First-principles data

Au2GaSn2 (Cmc21, #36) / PBEsol / density of states within about 0.2 eV of the Fermi level 0.252 states/eV per atom
CrSi4P4 (P1, #1), substitutional S on the P site (S_P) (site 1 of 4), on 1 of 16 sublattice sites / PBEsol+DMFT / largest lasting moment of a d shell in the paramagnet 2.183 μB / largest instantaneous moment of a d shell 2.692 μB
Ca3Pt4Si2 (C2/m, #12), (010) surface, 8.5 Å slab / optB88-vdW / density of states within about 0.2 eV of the Fermi level 0.507 states/eV per atom
SiAsS (P-1, #2), 2D sheet, 2 monolayers / HSE06+D3 / electron affinity 3.63 eV
TaMoS4 (Pmma, #51) / vdW-DF-cx / density of states within about 0.4 eV of the Fermi level 0.485 states/eV per atom
InAu3Sb (Pmmn) / PET-MAD-S 1.6 (machine-learned potential) / volume 21.4 Å³/atom
Ba3Sr2Pd (Immm, #71) / r2SCAN / density of states within about 0.2 eV of the Fermi level 0.957 states/eV per atom
Mg6AuGa (I4/mmm, #139), (100) surface, 9.8 Å slab / PBEsol / density of states within about 0.2 eV of the Fermi level 0.376 states/eV per atom